hybrid DFT (HSE06) gives a Mo interstitial (Mo_{i}) in sphalerite-type CdTe a nearest-neighbour distance d_NN of Mo (neighbour: Te), charge +3 of 3.02 angstrom, a nearest-neighbour distance d_NN of Mo (neighbour: Te), charge +2 of 2.96 angstrom and a nearest-neighbour distance d_NN of Mo (neighbour: Te), charge +1 of 2.85 angstrom.